First-principles data

Compound & System & Method & Remark & Initial-state O 1s core-level binding energy shift relative to the O average in the defect-free film [eV] & ΔE$_B$(O 1s, initial state) with respect to the same site in the defect-free cell [eV] \\
\hline
amorphous InGaZnO$_4$ & O atom (bonded to 1 In and 2 Ga; 3.89 Å from the defect) at interstitial H (charge -1; as a hydroxyl; nearest metals Zn at 2.3 Å, Ga at 2.3 Å, Ga at 2.5 Å, Ga at 2.6 Å and Zn at 2.9 Å) & r2SCAN meta-GGA & not checked against measurements; a learned potential made the glass; it may ionize in a larger cell; metals trap two of the electrons, and in HSE06 such forms are almost never as stable as charge +1; without the cell's charged background, about 0.2 eV higher per unit of positive charge; with the core hole its sign may differ & 0.14 & -0.04 \\